DFT results

At the LDA+SOC level, Fr4SeS5 [Cm] (remark: doubtful: it includes the strain energy of another functional's geometry) shows a mixing enthalpy with respect to Cmc21 Fr$_2$Se$_3$ and Cmc21 Fr$_2$S$_3$ of -0.035 meV per atom. According to r2SCAN+D3(BJ)-ATM+SOC, orthorhombic Fr$_2$SSe$_2$ [Cmc2$_1$, #36] (remark: doubtful: the cell and its end members may not have kept one structure) has a mixing enthalpy with respect to Cmc21 Fr$_2$Se$_3$ and Cmc21 Fr$_2$S$_3$ of 29.06 meV per atom.